Formula  Space group  System  Theory  Remark  Result  experiment
BaRuO4  P21/c  -  r2SCAN+rVV10  -  largest atomic spin magnetic moment 0.915 μ_B  -
t-hafnium(IV) oxide  -  vanadium on the hafnium site, with 25% vanadium  B1WC  -  computed largest eigenvalue gap in the neighborhood of the Fermi level 2.088 eV; computed E_LUMO − E_HOMO 2.088 eV; net spin magnetization integrated over the cell 1 μ_B; largest atomic spin magnetic moment 0.937 μ_B  undoped HfO2 (phase not stated): band gap 5.65 eV (300 K)
Cu3NiTe4  P-43m  Se(Te) center, 1/16 substitution  r2SCAN+SOC  doubtful: it includes the strain energy of another functional's geometry  substitutional energy -0.26 eV  -
SrSiO3  Pna21  (010) surface, 11.3 Å film  optB86b-vdW  -  ionisation energy 5.62 eV  -
Sc3Hf2NbN6  C2/m  (010) surface, 14.1 Å film  BEEF-vdW  doubtful: it includes the strain energy of another functional's geometry  surface energy per unit area 2.84 J m-2  -
(110)-oriented Al2PAs surface  I-42d  5.9 Å thick film  HISS  -  electron affinity 4.94 eV  -
BaCd  Pm-3m  -  GGA-PBEsol  -  mean density of states in a window of roughly ±0.2 eV centred on EF 0.711 states/eV per atom; mean carrier speed at the Fermi energy 6.299 10⁵ m/s  -
Hf3TiS3Se5  Pm  2D form, 2-layer stack  r2SCAN+rVV10  -  conduction-band effective mass 0.41 mₑ  -
BaCaPt2Ga2  P-3m1  Mg substituting for Ca, 1 in 4  TM  -  mean density of states in a window of roughly ±0.4 eV centred on EF 0.577 states/eV per atom  -
LiTl2SbCl6  C2/m  V(Tl)^{0} center, 30-site supercell  GGA-PBEsol  -  computed largest eigenvalue gap in the neighborhood of the Fermi level 2.603 eV; computed E_LUMO − E_HOMO 0.082 eV  -
(001)-oriented MgHf2O5 surface  Cmcm  15.5 Å thick film  optB88-vdW  -  electron affinity 1.65 eV  -
ScAgP2Se6  -  sheet  HISS  -  electron affinity 3.59 eV  -
thortveitite (Sc2Si2O7)  C2/m  Sb substituting for Sc, 12.5% Sb  HSE  -  computed largest eigenvalue gap in the neighborhood of the Fermi level 4.831 eV; computed E_LUMO − E_HOMO 4.831 eV  -
Nb3Si2  P4/mbm  (100) surface, 10.1 Å film  r²SCAN  -  mean density of states in a window of roughly ±0.2 eV centred on EF 0.641 states/eV per atom  -
K2ScSbTe4  P2/m  -  BLYP  doubtful: it includes the strain energy of another functional's geometry  E_f -0.93 eV per atom  -
BaOsBiO6  P312  neutral H interstitial, 27-atom cell, from the pure elements  HSE  doubtful: it includes the strain energy of another functional's geometry  ΔEf 1.58 eV  -
Ca2CrNbO6  P21/c  -  r2SCAN+rVV10  not the ground state; doubtful: it includes the strain energy of another functional's geometry  E_f -3.13 eV per atom  -
La2Ni4AsPN2  Amm2  -  PBEsol+DMFT  -  largest local d moment surviving at long times in the paramagnet 0.116 μ_B; maximum instantaneous local moment of a d shell 1.060 μ_B; effective mass enhancement 1.390  -
Pb4SnSe4Te  Cm  neutral Se-on-Pb antisite (site 3 of 4), 30-atom cell  r²SCAN  -  net spin magnetization integrated over the cell 2 μ_B; largest atomic spin magnetic moment 0.578 μ_B  -
(101)-oriented Y5PtAu4 surface  P4/mmm  10.4 Å thick film  r²SCAN  -  mean nearest-neighbour distance 2.929 Å; slab thickness between the outermost nuclei 9.693 Å; shortest interatomic contact 2.755 Å  -
La2AgCu4Ge3  P-4m2  V(La)^{0} center, pure-element reservoirs, 30-atom supercell  GGA-PBEsol  doubtful  ΔEf 4.44 eV  -
Ca2Cu2Ga  -  (100)-oriented film, roughly 8 angstroms thick  GGA-PBEsol  -  mean density of states in a window of roughly ±0.2 eV centred on EF 0.494 states/eV per atom  -
BaRh2In9  P6/mmm  Pd substituting for Rh, 1 in 4  MACE-MPA-0 (machine-learned potential)  -  substitutional energy 0.04 eV  -
(10-10)-oriented Y3Ir2AgIn3 surface  P-62m  6.6 Å thick film  optB88-vdW  doubtful: it includes the strain energy of another functional's geometry  surface energy per unit area 1.44 J m-2  -